r2SCAN+D3(BJ) run on InY3La12 (P4/mmm), neutral missing lanthanum atom (site 3 of 5), 32-atom cell, μ_i = μ_i(pure element) (remark: doubtful: the cells may differ in a second way, such as a distortion that only some of them made, so their differences needn't come from the stated change) finished: formation energy = 1.18 eV
r2SCAN+SOC run on Ag3In5Sn (Cm), neutral In vacancy (site 2 of 5), 27-atom cell, from the pure elements (remark: doubtful: it includes the strain energy of another functional's geometry) finished: formation energy = 0.41 eV
mBEEF run on Zn6Hf2Y (P6/mmm), neutral yttrium-on-zinc antisite, 27-atom cell, μ_i = μ_i(pure element) (remark: doubtful: it includes the strain energy of another functional's geometry) finished: formation energy = 2.55 eV
r2SCAN+SOC run on TiTaMo2 (P4/mmm), neutral Mo-on-Ta antisite, 32-atom cell, from the pure elements finished: formation energy = -0.04 eV
r²SCAN run on Sc6O (P-31m), neutral missing scandium atom, 28-atom cell, Sc-rich growth conditions finished: formation energy = 2.21 eV
rVV10 run on Pt3TiTe8 (P-3m1), neutral titanium-on-platinum antisite (site 1 of 2), 36-atom cell, μ_i = μ_i(pure element) finished: formation energy = -0.17 eV
mBEEF run on GeC (P2/m), neutral O interstitial, 32-atom cell, Ge-rich (remark: doubtful: it includes the strain energy of another functional's geometry) finished: formation energy = -2.41 eV
PET-OMat-S (machine-learned potential) run on NiPtFeMn (Imm2), neutral nickel-on-manganese antisite, 32-atom cell, μ_i = μ_i(pure element) finished: formation energy = 0.30 eV